Computed values

| Compound | Symmetry | System | Theory | Remark | Equilibrium E_a for diffusion via vacancies, from the ground-state site [eV] |
|---|---|---|---|---|---|
| hexagonal Zr | #194 | lanthanum impurity atoms dissolved | PBEsol on r2SCAN geometries | the same calculation in r2SCAN missed its lab check on differences between solutes | 2.51 |
| Hf | P63/mmc | dissolved Be | optB86b-vdW on r2SCAN geometries | the same calculation in r2SCAN missed its lab check on differences between solutes | 3.15 |